Relaxed structures from a DFT study of Al on Cd's site at the Cd core of the 30° Shockley partial in CdTe (F-43m)

They can include metastable forms and reference structures, such as a clean host or a free molecule. Learned potentials proposed many of the starting structures, and made any amorphous part.

The defect in the dipole's cell (AlCd287Te288), relaxed in r2SCAN:
576
Lattice="24.8616 -22.7179 1.0841 23.4425 22.7179 -1.3517 0 0 18.5481" pbc="T T T"
Cd 33.192 11.855 -0.653
Cd 17.085 11.753 -0.554
Te 17.123 14.618 -0.551
Te 27.89 7.084 -0.456
Cd 22.485 7.998 -0.453
Cd 30.532 8.075 -0.548
Te 22.479 10.843 -0.491
Te 30.524 10.893 -0.55
Cd 25.151 11.802 -0.494
Te 25.175 14.64 -0.465
Cd 19.815 15.55 -0.475
Cd 27.85 15.615 -0.507
Cd 27.981 4.254 -0.35
Te 19.881 18.403 -0.394
Te 27.897 18.446 -0.42
Cd 22.577 19.368 -0.373
Te 30.876 -0.517 -0.134
Cd 17.452 0.373 -0.053
Cd 25.525 0.468 -0.137
Cd 33.488 0.491 -0.139
Te 20.36 -4.248 0.129
Cd 31.098 -3.362 0.104
Cd 23.019 -3.31 0.061
Te 36.616 -4.214 0.207
Te 17.77 -8.03 0.344
Cd 36.6 -7.104 0.325
Cd 15.046 -3.248 0.348
Cd 12.419 -7.075 0.616
Cd 39.319 -3.373 0.608
Te 9.746 -8.05 0.739
Te 12.401 -4.282 0.69
Cd 7.137 -3.283 0.848
Te 39.554 -0.47 0.904
Te 47.587 -0.502 0.855
Cd 44.944 0.464 0.915
Te 7.231 -0.452 0.963
Cd 4.597 0.499 1.087
Te 4.868 3.332 1.327
Cd 7.593 4.251 1.338
Cd 39.966 4.413 1.364
Te 7.654 7.105 1.441
Te 39.927 7.199 1.396
Te 13.12 3.177 1.615
Cd 10.372 7.975 1.553
Cd 34.526 8.107 1.604
Cd 13.07 11.781 1.641
Cd 37.225 0.782 1.668
Te 15.762 7.031 1.733
Te 34.547 10.908 1.665
Te 37.173 3.582 1.8
Cd 15.78 4.164 1.782
Cd 31.961 4.329 1.824
Te 31.89 7.136 1.785
Cd 18.44 7.972 1.818
Te 18.443 10.83 1.771
Te 26.502 10.867 1.826
Cd 21.123 11.772 1.825
Cd 29.166 11.842 1.768
Te 21.156 14.622 1.845
Te 29.182 14.666 1.806
Te 21.272 3.299 1.934
Te 23.858 7.077 1.873
Cd 26.519 8.035 1.853
Cd 23.838 15.58 1.857
Te 23.896 18.421 1.941
Cd 26.581 19.401 1.906
Cd 13.593 0.308 1.987
Te 29.357 3.299 1.981
Cd 23.934 4.238 1.966
Te 26.887 -0.486 2.192
Te 34.863 -0.508 2.209
Cd 21.513 0.472 2.173
Cd 29.533 0.467 2.169
Te 18.878 -0.488 2.26
Cd 24.403 -18.444 2.439
Te 24.386 -4.253 2.384
Te 32.492 -4.264 2.442
Cd 27.054 -3.323 2.375
Te 21.712 -19.423 2.509
Te 24.471 -15.608 2.527
Cd 27.162 -14.657 2.501
Te 27.176 -11.814 2.524
Cd 29.865 -10.887 2.541
Te 21.784 -8.025 2.544
Te 29.85 -8.035 2.496
Cd 24.457 -7.087 2.486
Cd 35.186 -3.397 2.495
Cd 19.009 -3.31 2.454
Cd 19.193 -14.606 2.62
Te 35.246 -11.872 2.622
Cd 21.825 -10.85 2.569
Cd 32.538 -7.132 2.552
Te 16.372 -4.288 2.632
Te 19.143 -11.795 2.667
Te 37.947 -8.059 2.657
Cd 16.423 -7.094 2.671
Cd 13.777 -10.847 2.842
Cd 40.643 -7.154 2.846
Te 13.756 -8.045 2.917
Te 40.696 -4.28 2.918
Cd 43.417 -3.378 3.012
Cd 11.124 -3.278 3.033
Cd 8.414 -7.078 3.058
Te 8.442 -4.262 3.148
Te 43.597 -0.524 3.224
Cd 40.988 0.49 3.216
Te 11.187 -0.476 3.327
Cd 8.577 0.532 3.263
Te 3.263 -0.475 3.399
Cd 0.617 0.48 3.45
Te 41.198 3.303 3.621
Te 8.946 3.341 3.663
Cd 38.603 8.088 3.74
Cd 11.717 4.173 3.863
Te 11.701 7.041 3.896
Te 35.888 7.048 3.944
Al 35.868 4.417 3.986
Cd 14.398 7.948 4.048
Te 14.408 10.823 3.974
Cd 33.174 11.874 3.973
Te 17.216 3.277 4.144
Cd 30.516 8.083 4.103
Te 22.479 10.849 4.148
Te 30.515 10.899 4.086
Cd 17.09 11.761 4.085
Cd 25.152 11.806 4.148
Te 17.124 14.624 4.083
Cd 27.85 15.617 4.132
Te 33.442 3.399 4.166
Cd 19.883 4.219 4.242
Te 19.816 7.066 4.151
Te 27.878 7.091 4.177
Cd 22.489 8.006 4.189
Te 25.174 14.643 4.174
Cd 19.817 15.551 4.165
Te 19.881 18.404 4.248
Te 27.897 18.447 4.214
Te 25.314 3.297 4.296
Cd 27.958 4.263 4.271
Cd 22.576 19.369 4.267
Te 14.906 -0.505 4.499
Te 22.877 -0.484 4.501
Te 30.914 -0.46 4.509
Cd 25.524 0.467 4.497
Cd 33.536 0.523 4.523
Cd 17.527 0.468 4.581
Cd 28.405 -18.445 4.735
Te 28.439 -4.243 4.703
Cd 23.022 -3.315 4.698
Cd 31.116 -3.317 4.744
Te 25.703 -19.404 4.756
Cd 20.45 -18.429 4.837
Te 28.488 -15.601 4.817
Cd 31.191 -14.676 4.849
Cd 25.839 -10.865 4.842
Te 25.815 -8.025 4.806
Cd 28.494 -7.092 4.806
Te 20.368 -4.268 4.771
Te 36.62 -4.217 4.847
Te 20.473 -15.603 4.931
Cd 23.161 -14.642 4.85
Te 23.156 -11.81 4.883
Te 31.213 -11.821 4.861
Cd 33.915 -10.924 4.941
Te 33.915 -8.051 4.877
Cd 20.426 -7.092 4.866
Cd 15.029 -3.28 4.949
Cd 17.784 -10.876 4.994
Te 17.762 -8.06 4.984
Cd 36.6 -7.11 4.962
Te 15.096 -11.826 5.154
Cd 39.326 -3.389 5.24
Cd 12.421 -7.083 5.251
Te 12.396 -4.281 5.348
Te 9.741 -8.036 5.371
Cd 7.14 -3.288 5.478
Te 39.582 -0.49 5.533
Te 47.581 -0.502 5.494
Te 7.246 -0.455 5.587
Cd 44.938 0.466 5.556
Cd 4.609 0.5 5.723
Cd 12.496 0.302 5.827
Cd 39.97 4.406 5.917
Te 4.877 3.332 5.964
Cd 7.608 4.245 5.996
Cd 37.208 0.778 6.092
Te 37.182 3.59 6.134
Te 7.659 7.099 6.086
Te 39.933 7.194 6.053
Te 13.034 3.166 6.183
Cd 10.381 7.955 6.236
Cd 34.518 8.105 6.296
Te 34.545 10.907 6.262
Cd 13.065 11.783 6.28
Cd 15.746 4.07 6.439
Te 15.739 6.966 6.374
Te 31.882 7.127 6.417
Te 18.434 10.81 6.408
Cd 29.165 11.839 6.414
Te 29.179 14.663 6.444
Cd 31.959 4.321 6.518
Te 23.861 7.077 6.511
Cd 18.407 7.946 6.459
Cd 26.522 8.034 6.499
Te 26.502 10.866 6.466
Cd 21.113 11.762 6.466
Te 21.153 14.613 6.483
Cd 23.834 15.577 6.497
Cd 26.583 19.398 6.544
Te 21.28 3.298 6.576
Te 29.348 3.295 6.579
Cd 23.941 4.239 6.606
Te 23.896 18.419 6.579
Te 26.882 -0.487 6.827
Cd 21.522 0.469 6.806
Cd 29.526 0.466 6.818
Te 18.887 -0.482 6.89
Te 34.891 -0.484 6.857
Te 24.387 -4.253 7.022
Cd 27.055 -3.324 7.012
Cd 24.394 -18.444 7.081
Cd 27.159 -14.656 7.135
Te 29.853 -8.031 7.129
Cd 24.457 -7.087 7.121
Te 32.5 -4.255 7.075
Cd 35.193 -3.379 7.132
Cd 18.995 -3.308 7.073
Te 21.703 -19.422 7.156
Te 24.468 -15.608 7.163
Te 27.176 -11.813 7.159
Cd 29.864 -10.883 7.173
Cd 21.827 -10.849 7.205
Te 21.783 -8.025 7.184
Cd 32.541 -7.123 7.18
Cd 19.194 -14.604 7.259
Te 35.247 -11.886 7.27
Te 19.144 -11.794 7.304
Te 37.946 -8.06 7.295
Cd 16.423 -7.081 7.299
Te 16.359 -4.278 7.26
Cd 13.776 -10.847 7.489
Cd 40.643 -7.16 7.484
Te 13.758 -8.044 7.551
Te 40.696 -4.288 7.555
Cd 8.409 -7.079 7.701
Cd 43.412 -3.372 7.651
Cd 11.084 -3.219 7.664
Te 8.427 -4.266 7.787
Te 43.582 -0.517 7.86
Cd 8.642 0.426 7.902
Cd 40.971 0.507 7.875
Te 3.266 -0.477 8.03
Cd 0.618 0.478 8.085
Te 11.232 -0.489 8.154
Te 41.125 3.321 8.239
Te 8.927 3.278 8.313
Cd 38.608 8.142 8.394
Cd 11.701 4.029 8.524
Te 11.709 6.945 8.548
Cd 35.827 4.443 8.609
Te 35.918 7.226 8.583
Te 14.402 10.81 8.606
Cd 33.19 11.854 8.598
Cd 14.379 7.934 8.671
Te 30.524 10.889 8.72
Cd 17.085 11.752 8.72
Te 17.122 14.616 8.72
Te 17.204 3.226 8.788
Te 33.285 3.309 8.825
Te 19.813 7.054 8.782
Te 27.887 7.083 8.814
Cd 22.485 7.998 8.824
Cd 30.53 8.07 8.759
Te 22.478 10.843 8.785
Cd 25.151 11.802 8.788
Te 25.174 14.64 8.812
Cd 19.813 15.55 8.801
Cd 27.849 15.615 8.771
Te 25.325 3.298 8.929
Cd 19.855 4.203 8.871
Cd 27.978 4.253 8.899
Te 19.878 18.404 8.883
Te 27.896 18.446 8.855
Cd 22.573 19.37 8.903
Te 14.868 -0.558 8.964
Te 22.874 -0.479 9.141
Te 30.877 -0.516 9.146
Cd 25.523 0.468 9.135
Cd 17.452 0.373 9.219
Cd 33.486 0.499 9.173
Te 28.422 -4.268 9.34
Cd 23.019 -3.31 9.333
Te 25.703 -19.405 9.393
Cd 28.404 -18.447 9.367
Te 25.806 -8.037 9.442
Cd 28.486 -7.113 9.443
Te 20.36 -4.248 9.402
Cd 31.101 -3.362 9.385
Cd 20.39 -18.44 9.469
Te 28.483 -15.602 9.451
Cd 23.153 -14.652 9.488
Cd 31.182 -14.671 9.48
Te 23.151 -11.818 9.519
Te 31.209 -11.817 9.495
Cd 25.834 -10.876 9.478
Te 33.912 -8.041 9.51
Cd 20.433 -7.07 9.503
Te 36.623 -4.218 9.483
Te 20.465 -15.612 9.569
Cd 33.908 -10.909 9.57
Cd 17.812 -10.841 9.634
Te 17.769 -8.029 9.619
Cd 36.6 -7.107 9.599
Cd 15.046 -3.248 9.62
Te 15.128 -11.774 9.796
Cd 12.419 -7.076 9.887
Cd 39.334 -3.402 9.883
Te 9.746 -8.051 9.999
Te 12.401 -4.283 9.96
Cd 7.136 -3.283 10.123
Te 47.58 -0.5 10.129
Te 7.229 -0.452 10.237
Te 39.597 -0.519 10.185
Cd 44.935 0.464 10.191
Cd 4.594 0.499 10.362
Te 4.865 3.332 10.602
Cd 7.59 4.25 10.613
Cd 39.945 4.383 10.605
Te 7.651 7.103 10.715
Te 39.936 7.183 10.688
Cd 37.237 0.739 10.832
Cd 10.371 7.973 10.827
Te 13.122 3.177 10.89
Te 37.245 3.503 10.882
Cd 34.536 8.137 10.92
Te 34.538 10.941 10.919
Cd 13.068 11.776 10.915
Te 15.763 7.03 11.008
Te 18.443 10.83 11.046
Cd 29.175 11.836 11.047
Cd 15.782 4.164 11.057
Cd 31.934 4.297 11.145
Te 23.862 7.076 11.147
Te 31.905 7.115 11.059
Cd 18.44 7.972 11.094
Cd 26.526 8.028 11.135
Te 26.509 10.862 11.101
Cd 21.123 11.772 11.102
Te 21.155 14.622 11.12
Te 29.186 14.662 11.079
Cd 23.837 15.58 11.134
Te 21.276 3.301 11.206
Te 29.316 3.288 11.235
Cd 23.941 4.237 11.236
Te 23.894 18.422 11.216
Cd 26.579 19.402 11.182
Cd 13.596 0.308 11.261
Cd 21.514 0.474 11.445
Cd 29.519 0.461 11.449
Te 18.878 -0.484 11.533
Te 26.875 -0.494 11.463
Te 34.876 -0.515 11.486
Cd 27.049 -3.33 11.647
Cd 24.379 -18.449 11.711
Te 24.381 -4.258 11.656
Te 32.493 -4.276 11.716
Cd 19.011 -3.306 11.727
Te 21.685 -19.421 11.778
Te 24.466 -15.612 11.8
Cd 27.157 -14.662 11.774
Te 27.173 -11.819 11.797
Cd 21.829 -10.852 11.842
Cd 29.862 -10.893 11.813
Te 21.784 -8.027 11.816
Te 29.848 -8.042 11.768
Cd 24.456 -7.091 11.758
Cd 32.537 -7.141 11.824
Cd 35.184 -3.392 11.767
Cd 19.186 -14.609 11.898
Te 35.243 -11.875 11.894
Te 19.15 -11.796 11.941
Te 37.946 -8.065 11.931
Cd 16.425 -7.087 11.945
Te 16.373 -4.281 11.905
Cd 13.775 -10.838 12.128
Cd 40.643 -7.17 12.124
Te 13.757 -8.034 12.19
Te 40.701 -4.3 12.2
Cd 8.418 -7.083 12.327
Cd 43.413 -3.376 12.289
Cd 11.125 -3.278 12.305
Te 8.444 -4.266 12.419
Te 43.591 -0.523 12.502
Cd 8.577 0.531 12.537
Cd 40.982 0.505 12.509
Te 11.188 -0.476 12.598
Te 3.259 -0.474 12.673
Cd 0.611 0.48 12.725
Te 8.946 3.34 12.937
Te 41.17 3.314 12.903
Cd 38.593 8.132 13.014
Cd 11.718 4.173 13.137
Cd 35.869 4.404 13.248
Te 11.7 7.04 13.169
Te 35.914 7.201 13.214
Te 14.407 10.822 13.249
Cd 33.182 11.878 13.248
Cd 14.397 7.947 13.322
Te 17.22 3.28 13.419
Te 19.819 7.067 13.425
Cd 30.541 8.065 13.38
Te 22.483 10.847 13.422
Te 30.525 10.888 13.359
Cd 17.089 11.758 13.362
Cd 25.158 11.802 13.421
Te 17.123 14.621 13.364
Te 25.178 14.64 13.447
Cd 19.815 15.552 13.44
Cd 27.854 15.615 13.404
Te 33.296 3.311 13.459
Cd 19.889 4.219 13.517
Cd 27.958 4.254 13.548
Te 27.892 7.085 13.452
Cd 22.493 8.004 13.463
Te 19.879 18.405 13.524
Te 27.9 18.446 13.487
Cd 22.574 19.37 13.542
Te 25.31 3.295 13.571
Te 14.907 -0.501 13.773
Te 22.875 -0.482 13.774
Te 30.874 -0.516 13.78
Cd 25.522 0.466 13.771
Cd 33.483 0.503 13.786
Cd 17.529 0.471 13.855
Te 25.691 -19.403 14.027
Cd 28.395 -18.448 14.007
Te 20.37 -4.259 14.045
Te 28.418 -4.269 13.976
Cd 31.095 -3.359 14.017
Cd 23.025 -3.311 13.971
Cd 20.419 -18.437 14.116
Te 28.485 -15.604 14.09
Cd 31.188 -14.68 14.122
Cd 23.156 -14.648 14.125
Te 31.21 -11.826 14.135
Cd 25.835 -10.875 14.116
Te 25.805 -8.036 14.08
Cd 20.437 -7.081 14.139
Cd 28.485 -7.114 14.08
Te 36.621 -4.224 14.118
Te 20.473 -15.609 14.206
Te 23.153 -11.815 14.157
Cd 33.913 -10.93 14.215
Te 33.914 -8.058 14.151
Cd 36.598 -7.112 14.234
Cd 15.03 -3.276 14.223
Cd 17.81 -10.85 14.267
Te 17.773 -8.038 14.258
Te 15.127 -11.781 14.429
Cd 12.422 -7.077 14.525
Cd 39.33 -3.399 14.518
Te 9.743 -8.03 14.645
Te 12.398 -4.275 14.621
Cd 7.144 -3.293 14.751
Te 39.587 -0.512 14.817
Te 47.577 -0.501 14.77
Cd 44.933 0.465 14.833
Te 7.247 -0.459 14.861
Cd 4.611 0.499 14.996
Cd 12.495 0.302 15.099
Te 4.876 3.331 15.233
Cd 39.947 4.38 15.238
Cd 7.607 4.245 15.268
Te 39.937 7.181 15.311
Te 7.658 7.099 15.36
Cd 37.229 0.746 15.479
Te 13.034 3.166 15.457
Cd 10.381 7.954 15.51
Cd 34.538 8.134 15.528
Te 37.247 3.507 15.586
Te 15.739 6.967 15.648
Te 34.54 10.939 15.557
Cd 13.064 11.783 15.554
Cd 15.746 4.07 15.713
Te 31.906 7.116 15.695
Cd 18.408 7.945 15.733
Te 18.435 10.809 15.684
Te 26.51 10.862 15.739
Cd 21.114 11.761 15.737
Cd 29.174 11.837 15.681
Te 29.182 14.661 15.717
Cd 31.936 4.296 15.758
Te 23.866 7.076 15.786
Cd 26.53 8.029 15.769
Te 21.154 14.612 15.756
Cd 23.836 15.576 15.768
Cd 26.585 19.398 15.816
Te 21.285 3.3 15.853
Te 29.318 3.289 15.876
Cd 23.948 4.238 15.886
Te 23.898 18.418 15.851
Te 26.873 -0.494 16.102
Te 34.868 -0.519 16.109
Cd 21.525 0.471 16.082
Cd 29.519 0.461 16.081
Te 18.889 -0.478 16.166
Te 24.382 -4.257 16.297
Te 32.489 -4.276 16.348
Cd 18.997 -3.304 16.348
Cd 27.05 -3.329 16.285
Te 21.69 -19.422 16.434
Cd 24.383 -18.448 16.356
Te 24.467 -15.611 16.438
Cd 27.157 -14.66 16.41
Te 27.172 -11.818 16.435
Cd 29.861 -10.892 16.449
Te 29.847 -8.042 16.404
Cd 24.456 -7.09 16.396
Cd 35.18 -3.394 16.398
Cd 19.186 -14.61 16.53
Te 35.246 -11.886 16.545
Cd 21.83 -10.851 16.48
Te 21.784 -8.026 16.459
Cd 32.536 -7.14 16.455
Te 16.361 -4.271 16.535
Te 19.151 -11.797 16.578
Te 37.944 -8.059 16.57
Cd 16.426 -7.073 16.574
Cd 13.775 -10.835 16.754
Te 13.76 -8.031 16.827
Cd 40.641 -7.158 16.763
Te 40.693 -4.287 16.842
Cd 43.408 -3.372 16.926
Cd 11.085 -3.218 16.939
Cd 8.414 -7.084 16.98
Te 8.429 -4.269 17.063
Te 43.579 -0.517 17.143
Cd 40.973 0.518 17.134
Cd 8.642 0.426 17.175
Te 3.268 -0.478 17.303
Te 11.233 -0.488 17.428
Cd 0.622 0.478 17.358
Te 8.927 3.278 17.585
Te 41.144 3.324 17.564
Cd 38.605 8.143 17.625
Cd 11.701 4.03 17.796
Te 11.708 6.946 17.822
Te 35.92 7.222 17.845
Cd 35.836 4.438 17.897
Cd 14.379 7.935 17.945
Te 14.402 10.812 17.88
Te 17.204 3.226 18.063
Te 33.292 3.303 18.089
Cd 19.855 4.203 18.145
Te 19.813 7.054 18.056
Te 14.868 -0.558 18.241
Te 25.328 3.299 18.217
Te 22.876 -0.478 18.418
Cd 28.408 -18.447 18.638
Te 28.42 -4.268 18.614
Te 25.707 -19.405 18.661
Te 28.485 -15.602 18.726
Te 25.806 -8.036 18.718
Cd 28.486 -7.114 18.717
Cd 20.403 -18.436 18.762
Te 20.469 -15.609 18.843
Cd 31.183 -14.67 18.756
Cd 23.156 -14.649 18.763
Te 23.152 -11.817 18.797
Te 31.21 -11.817 18.772
Cd 25.834 -10.875 18.754
Cd 33.909 -10.908 18.846
Te 33.912 -8.04 18.788
Cd 20.434 -7.07 18.777
Cd 17.813 -10.841 18.899
Te 15.129 -11.774 19.06
